Calculated properties

Within DFT (PBEsol), SrLaAu4Sn4 in P4mm is found to have a lattice parameter a of 4.638 Å, a lattice parameter c of 11.25 Å, a density ρ of 10.22 g/cc and a nearest-neighbor distance averaged over all atoms of 2.852 Å.

Ti<sub>2</sub>FeSi<sub>2</sub> in P4/mbm (biaxially strained by +1.5% in the (100) plane) was studied in PBEsol+DMFT, where its maximum dynamically screened moment of a d shell in the paramagnetic state equals 0.679 μ_B, its maximum instantaneous local moment of a d shell equals 1.808 μ_B and its quasiparticle mass enhancement equals 1.784.

Within optB88-vdW, ordered Cu<sub>3</sub>Si<sub>0.5</sub>Ge<sub>0.5</sub> in Pmm2 (-3% [100] uniaxial strain, lateral dimensions fixed) is found to have a computed E<sub>g</sub> of 0.00 eV.

Ir7Fe2 in P-31m was studied in PET-OMat-S (machine-learned potential) (remark: not the ground state), where its heat of formation equals -0.02 eV atom⁻¹.